With B3LYP-D4/C-PCM with no outer waters, we obtain for aqueous [Zn(C4H13N3)(H2O)3]²⁺ (octahedral, singlet, ligand bound by 3 amine N; ligand, in any protonation state: diethylenetriamine) a O-H bond length of the most positive H of 0.971 Å, a zero-point energy of 691.2 kJ/mol and a coordination number of Zn of 6. With B3LYP-D4/C-PCM with no outer waters, we obtain for [Mn(C2H8N2)(OH)(H2O)2]⁺ in aqueous solution (distorted trigonal bipyramidal, sextet, ligand bound by 2 amine N; ligand, in any protonation state: ethylenediamine) a O-H bond length of the most positive H of 0.971 Å, a zero-point energy of 454.4 kJ/mol and a coordination number of Mn of 5. Calculations on [Ni(C3H4N2)3(H2O)3]²⁺(aq) (octahedral, triplet, ligand bound by 3 ring N, protonated at ring N ×3; ligand, in any protonation state: imidazole) with B3LYP-D4/C-PCM with no outer waters yield a O-H bond length of the most positive H of 0.971 Å, a zero-point energy of 772.3 kJ/mol and a coordination number of Ni of 6. Calculations on aqueous [TiF(OH)(H2O)4]⁺ (octahedral, doublet) with B3LYP-D4/C-PCM with no outer waters yield a O-H bond length of the most positive H of 0.971 Å, a zero-point energy of 291.9 kJ/mol and a coordination number of Ti of 6.